First-principles data

Formula & System & Method & Remark & Energy required to break the bond at T = 0 K [eV] \\
\hline
SnH2(SH) + H channel of gas-phase SnH3(SH) dissociation & - & CCSD(T)//ωB97X-D3(BJ) & not checked against measurements & 3.12 \\
gas-phase dissociation Mo(C4H6)(CO) → Mo(CO) + 1,3-C4H6 & ligand: butadiene & CCSD(T)//ωB97X-D3(BJ) & not checked against measurements; some of this molecule's thresholds have a large triples correction & 3.04 \\
gas-phase dissociation AlMe(iBu) → AlMe + iBu & - & CCSD(T)//ωB97X-D3(BJ) & not checked against measurements & 1.67 \\
gas-phase dissociation HfPhCl3 → HfCl3 + Ph & - & r²SCAN-D4//ωB97X-D3(BJ) & not checked against measurements & 3.63 \\
symmetric cleavage of gas-phase H2NCH2CH2NH2 to give CH2NH2 + CH2NH2 & parent molecule: ethylenediamine & B2GP-PLYP-D3(BJ)//ωB97X-D3(BJ) & not checked against measurements & 3.07 \\
gas-phase dissociation AlMe3(NCMe) → AlMe2(NCMe) + CH3 & NCMe: acetonitrile & CCSD(T)//ωB97X-D3(BJ) & not checked against measurements & 3.24 \\
MoCl2 + I channel of gas-phase MoCl2I dissociation & - & ωB97M-V//ωB97X-D3(BJ) & not checked against measurements & 2.49 \\
gas-phase dissociation MePO3H2 → CH3PO2OH + H & parent molecule: methylphosphonic acid & PBE0-D3(BJ)//ωB97X-D3(BJ) & not checked against measurements & 4.59 \\
gas-phase dissociation SnH(NMe2)2 → SnH(NMe2) + NMe2 & - & r²SCAN-D4//ωB97X-D3(BJ) & not checked against measurements & 1.00 \\
dissociation of gaseous Ni(CO)4 into Ni(CO)3 and CO & - & PBE0-D3(BJ)//ωB97X-D3(BJ) & not checked against measurements & 1.14 \\
separation of gas-phase Mo(O2CH) into neutral Mo and O2CH fragments & - & r²SCAN-D4//ωB97X-D3(BJ) & not checked against measurements & 3.40 \\
CrF4 + F channel of gas-phase CrF5 dissociation & - & B2GP-PLYP-D3(BJ)//ωB97X-D3(BJ) & not checked against measurements & 1.56 \\
the gas-phase dissociation InCl3(thf) → InCl3 + THF & thf: tetrahydrofuran & ωB97M-V//ωB97X-D3(BJ) & not checked against measurements & 1.19 \\
gas-phase dissociation AlMeCl → AlMe + Cl & - & PBE0-D3(BJ)//ωB97X-D3(BJ) & not checked against measurements & 3.73 \\
the gas-phase dissociation ZrCl3Br → ZrCl3 + Br & - & CCSD(T)//ωB97X-D3(BJ) & not checked against measurements & 4.20 \\
gas-phase dissociation InMe(OEt) → In(OEt) + CH3 & - & ωB97M-V//ωB97X-D3(BJ) & not checked against measurements & 0.66 \\
gas-phase dissociation BMe(NMe2) → BMe + NMe2 & - & ωB97M-V//ωB97X-D3(BJ) & not checked against measurements & 4.01 \\
dissociation of gaseous GaCl2(OH) into GaCl2 and OH & - & r²SCAN-D4//ωB97X-D3(BJ) & not checked against measurements & 4.08 \\
the gas-phase dissociation Y(OMe)2 → Y(OMe) + OCH3 & - & CCSD(T)//ωB97X-D3(BJ) & not checked against measurements & 4.35 \\
gas-phase dissociation AlMe2(hfac) → AlMe(hfac) + CH3 & hfac: hexafluoroacetylacetonato & r²SCAN-D4//ωB97X-D3(BJ) & not checked against measurements & 2.39 \\
gas-phase dissociation MoCl4(NEt2) → MoCl4 + NEt2 & - & B2GP-PLYP-D3(BJ)//ωB97X-D3(BJ) & not checked against measurements & 2.19 \\
MoF2 + Cl channel of gas-phase MoF2Cl dissociation & - & ωB97M-V//ωB97X-D3(BJ) & not checked against measurements & 4.17 \\
the gas-phase dissociation AlMe2(PH3) → AlMe(PH3) + CH3 & - & r²SCAN-D4//ωB97X-D3(BJ) & not checked against measurements & 2.37 \\
gas-phase dissociation Hf(NH2)3(NMe2) → Hf(NH2)3 + NMe2 & - & PBE0-D3(BJ)//ωB97X-D3(BJ) & not checked against measurements & 3.87 \\
gas-phase dissociation Zr(NMe2)2(OH)2 → Zr(NMe2)(OH)2 + NMe2 & - & r²SCAN-D4//ωB97X-D3(BJ) & not checked against measurements & 3.42 \\
gas-phase dissociation Rh(cod) → Rh + cod & cod: 1,5-cyclooctadiene & r²SCAN-D4//ωB97X-D3(BJ) & not checked against measurements; a ground state's spin is unsure; an atom's spin-orbit lowering may be too small & 3.15 \\
dissociation of gaseous SiCl3(OH) into SiCl3 and OH & - & ωB97M-V//ωB97X-D3(BJ) & not checked against measurements & 5.56 \\
the gas-phase dissociation SiHMe2 → SiMe2 + H & - & PBE0-D3(BJ)//ωB97X-D3(BJ) & not checked against measurements & 2.89 \\
gas-phase dissociation Si(NH2)(OMe) → Si(NH2) + OCH3 & - & CCSD(T)//ωB97X-D3(BJ) & not checked against measurements & 4.65 \\
the gas-phase dissociation SiFClBrI → SiFClI + Br & - & PBE0-D3(BJ)//ωB97X-D3(BJ) & not checked against measurements & 3.83 \\
dissociation of gaseous GaF3(C2H4) into GaF3 and C2H4 & - & r²SCAN-D4//ωB97X-D3(BJ) & not checked against measurements & 0.77 \\
gas-phase dissociation Fe(allyl)2 → Fe(allyl) + allyl & - & ωB97M-V//ωB97X-D3(BJ) & not checked against measurements; a ground state's spin is unsure & 3.25 \\